Calculated properties

[BEEF-vdW] Au₅Cu₇ [C2/m], neutral V(Cu) center (site 4 of 4), 36-atom cell, Au-rich (remark: doubtful: it includes the strain energy of another functional's geometry): E_f = 0.45 eV
[r²SCAN] PtSeTe [P3̄m1], neutral V(Pt) center (next to 6 Te), 36-atom cell, from the pure elements (remark: doubtful: it includes the strain energy of another functional's geometry): E_f = 2.45 eV
[GGA-PBEsol] Pb₅SnTe₆ [P2/m], neutral Pb(Te) center (site 4 of 4), 24-atom cell, from the pure elements: E_f = 2.05 eV
[r2SCAN+rVV10] Sc₄NiCu₂Ga [R3̄m], neutral Ni(Ga) center, 32-atom cell, from the pure elements: E_f = 0.53 eV
[LDA] Cd4Hg3ZnS8 [Pm], neutral Hg-on-Cd antisite (site 3 of 4), 32-atom cell, from the pure elements (remark: doubtful: it includes the strain energy of another functional's geometry): E_f = 0.84 eV
[vdW-DF2] YPt₉Ga₂ [P4/mmm], neutral Hᵢ center, 24-atom cell, from the pure elements (remark: doubtful: it includes the strain energy of another functional's geometry): E_f = 0.97 eV
[GGA-PBEsol] Na₃Ba₃SbBi₂ [P31m], neutral Oᵢ center, 27-atom cell, from the pure elements: E_f = -2.44 eV
[MS0] NbMo₂ReS₈ [Imm2], neutral V(S) center (site 4 of 4), 24-atom cell, from the pure elements (remark: doubtful: it includes the strain energy of another functional's geometry): E_f = 2.75 eV
[r2SCAN+D3(BJ)] Cd₃HgZn₃S₇ [R3m], neutral Cd(Zn) center (site 3 of 3), 42-atom cell, from the pure elements (remark: doubtful: it includes the strain energy of another functional's geometry): E_f = 0.14 eV
[HSE] Sc₂Rh₆B [Fm3̄m], neutral Bᵢ center, 36-atom cell, from the pure elements (remark: doubtful: it includes the strain energy of another functional's geometry): E_f = 0.14 eV
[r²SCAN] CdHg4Te5 [I-4], neutral Cd-on-Te antisite (next to 4 Hg), 30-atom cell, from the pure elements (remark: doubtful): E_f = 2.06 eV
[r2SCAN+rVV10] NbRu2Fe [P4/mmm], neutral Ru vacancy, 32-atom cell, from the pure elements: E_f = 2.13 eV
[SevenNet-l3i5 (machine-learned potential)] La2Rh3Ge [R-3m], neutral Rh vacancy, 24-atom cell, from the pure elements: E_f = 1.61 eV
[MS1] Fe₃In [P6₃/mmc], neutral V(In) center, 24-atom cell, In-rich (remark: doubtful: it includes the strain energy of another functional's geometry): E_f = 2.73 eV
[r²SCAN] V₃Pd₂ [I4/mmm], neutral v(Pd) center, 25-atom cell, V-rich: E_f = 1.48 eV
[SCAN] RuAgF6 [R-3], neutral Ag interstitial, 32-atom cell, from the pure elements (remark: doubtful: it includes the strain energy of another functional's geometry): E_f = 0.36 eV
[MACE-MPA-0 (machine-learned potential)] Zr₃Ge₂ [P4/mbm], neutral V(Zr) center (6-fold site), 30-atom cell, Zr-rich: E_f = 3.42 eV
[rev-vdW-DF2] Zn4S2SeTe [P3m1], neutral Zn vacancy (site 1 of 8), 48-atom cell, from the pure elements (remark: doubtful: it includes the strain energy of another functional's geometry): E_f = 1.71 eV
[optB86b-vdW] Zr3Ge2SiN8 [Imm2], neutral Si interstitial, 28-atom cell, from the pure elements (remark: doubtful: it includes the strain energy of another functional's geometry): E_f = -0.90 eV
[rVV10] ordered MgBr₀.₅I₁.₅ [Pm], neutral Oᵢ center, 24-atom cell, from the pure elements: E_f = -0.88 eV
[GGA-PBEsol] ordered Ga₀.₁₂₅Al₀.₈₇₅N [Fmm2], neutral Ga(Al) center (site 3 of 4), 64-atom cell, from the pure elements (remark: doubtful: the cell isn't fully relaxed): E_f = 2.23 eV
[r²SCAN] La₂BiFeO₆ [R3], neutral Cuᵢ center, 30-atom cell, from the pure elements: E_f = 2.08 eV
[GGA-PBEsol] ordered Cd₀.₅Hg₀.₅Se [P3m1], neutral Cd(Hg) center (site 2 of 3), 36-atom cell, from the pure elements: E_f = -0.73 eV
[SOGGA] ordered Ge₀.₇₅Si₀.₂₅C [Pm], neutral V(C) center (site 1 of 4), 32-atom cell, from the pure elements (remark: doubtful: it includes the strain energy of another functional's geometry): E_f = -0.70 eV
[PET-OMAD-S (machine-learned potential)] HfZnGa₂ [P4/mmm], neutral V(Hf) center, 32-atom cell, from the pure elements: E_f = 1.78 eV
[SOGGA11] Fe₄CoGe₂ [R3̄m], neutral V(Ge) center, 28-atom cell, from the pure elements (remark: doubtful: it includes the strain energy of another functional's geometry): E_f = 1.00 eV
[optB88-vdW] YC [C2/m], neutral H interstitial, 24-atom cell, C-rich (remark: doubtful: it includes the strain energy of another functional's geometry): E_f = -1.17 eV
[OFR2] MgSc₂Pd₃ [P4/mmm], neutral V(Sc) center, 24-atom cell, from the pure elements (remark: doubtful): E_f = 2.75 eV
[GGA-PBEsol] Ti6N2O [P-31m], neutral Ti interstitial, 27-atom cell, from the pure elements: E_f = 4.87 eV
[GGA-PBEsol] Cd₈S₂Se₅Te [Cm], neutral V(Se) center (site 5 of 5), 32-atom cell, from the pure elements: E_f = 2.52 eV
[HSE] RbEuS₂O₈ [C2/c], neutral V(O) center (site 2 of 4), 48-atom cell, from the pure elements (remark: doubtful: it includes the strain energy of another functional's geometry): E_f = 3.96 eV
[r²SCAN] ordered Hf₀.₇₅Zr₀.₂₅Co [R3̄m], neutral V(Hf) center (site 1 of 2), 32-atom cell, from the pure elements: E_f = 3.34 eV